- trigonal CsGeTlCl$_6$ (P312): r2SCAN electron effective mass 1.72 electron masses
- Ti4PAsBiSb (P2/m), +1.5% biaxial strain in the (001) plane: MACE-MPA-0 (machine-learned potential) volume 19 Å³ per atom
- hexagonal SrPdP (P6$_3$/mmc): PET-OMAD-S (machine-learned potential) (remark: without LO-TO splitting) highest zone-center phonon 319 cm⁻¹
- tetragonal ZrAgGa$_2$ (P4/mmm), -1.5% (001) biaxial strain: PET-OMAD-S (machine-learned potential) (remark: without LO-TO splitting) highest zone-center phonon 223 cm⁻¹
- RbLi2F3 (Immm): PET-MAD-S 1.6 (machine-learned potential) (remark: without LO-TO splitting) highest zone-center phonon 465 cm⁻¹
- monoclinic In$_4$TeSe$_2$S (Cm), -1.5% (100) biaxial strain: r²SCAN+D3(BJ) lattice constant a 17.47 Å, lattice constant b 4.002 Å, lattice constant c 6.915 Å, density 5.394 g/cm³, mean distance to the nearest neighbour 2.615 Å, shortest distance from Se to its first shell of neighbours 2.616 Å
- rhombohedral MgCdZn$_2$S$_4$ (R3m): PET-MAD-S 1.6 (machine-learned potential) lowest optical phonon at the zone centre (negative if imaginary) 36.92 cm⁻¹, mean lattice thermal conductivity at 300 K 8.671 W/(m K), lattice thermal conductivity across the c axis at 300 K 10.85 W/(m K), lattice thermal conductivity along the c axis at 300 K 4.312 W/(m K), mean lattice thermal conductivity at 300 K with a single isotope of each element 9.053 W/(m K)
- orthorhombic WPd$_2$ (Immm): SevenNet-0 (machine-learned potential) formation energy -0.1 eV per atom
- hexagonal MgRh$_5$ (P-62m), +2% (0001) biaxial strain: PBEsol (remark: without LO-TO splitting) highest zone-center phonon 308 cm⁻¹
- K2NaLiS2 (P-4m2): PBEsol lattice constant a 4.420 Å, lattice constant c 7.148 Å, density 2.049 g/cm³, mean distance to the nearest neighbour 2.834 Å
- Y2FeZnC (P4/mmm), +1.2% uniaxial strain along [110]: PET-OMat-S (machine-learned potential) lowest optical phonon at the zone centre (negative if imaginary) 46.78 cm⁻¹
- hexagonal TiCoSi (P-62m): r²SCAN+rVV10 (remark: doubtful: it includes the strain energy of another functional's geometry) formation energy -0.8 eV per atom
- trigonal YTi$_2$N$_3$ (P-3m1): PBEsol elastic constant C33 459.9 GPa, elastic constant C44 187.7 GPa, Drude plasma energy (mean over directions) 5.225 eV, Drude plasma energy (in the basal plane) 5.419 eV, Drude plasma energy (along c) 4.814 eV, resistivity times mean free path, ρλ (mean over directions) 11.04 10⁻¹⁶ Ω m²
- trigonal NiCuP$_2$ (P-3m1): GAM density of states within about 0.2 eV of the Fermi level 0.276 states/eV per atom, mean Fermi velocity 6.608 10⁵ m/s
- hexagonal K$_2$CO$_3$ (P6$_3$/mcm): r2SCAN calculated smallest direct gap 4.995 eV
- TaGe2 (I4/mmm), on the lattice of MoGe2: SCAN density of states within about 0.2 eV of the Fermi level 0.250 states/eV per atom, mean Fermi velocity 8.481 10⁵ m/s
- tetragonal BaRuCuGe$_2$ (I-4m2): PBEsol lowest optical phonon at the zone centre (negative if imaginary) 92.86 cm⁻¹, resistivity from phonons at 300 K (in the basal plane) 34.10 μΩ cm, resistivity from phonons at 300 K (along c) 101.9 μΩ cm, electron-phonon coupling constant λ 0.411, electrons' mean free path at 300 K 4.164 nm
- rock salt CaTe (Fm-3m), under biaxial strain of +4.5% in the (110) plane, other dimensions fixed: vdW-DF-cx calculated smallest direct gap 2.568 eV
- Ba2AuSb (P4/mmm): HSE06 calculated band gap 0.0 eV
- monoclinic PdPt$_2$Sn$_4$ (Cm): MACE-MPA-0 (machine-learned potential) volume 21 Å³ per atom
- tetragonal SrZrAg$_2$ (P4/mmm): HSE06 volume 25 Å³ per atom
- ilmenite-type CaSnO$_3$, -2% [11-20] uniaxial strain: PBEsol (remark: without LO-TO splitting) highest zone-center phonon 607 cm⁻¹
- SiSeS (I212121): PET-OMAD-S+D3(BJ) (machine-learned potential) (remark: doubtful: it relaxed to a cell whose proportions differ from the given one's by over 8%) formation energy -0.6 eV per atom
- trigonal Sc$_2$CH$_2$ (P-3m1), under biaxial strain of +1% in the (0001) plane, other dimensions fixed: LDA (VWN) density of states within about 0.2 eV of the Fermi level 0.154 states/eV per atom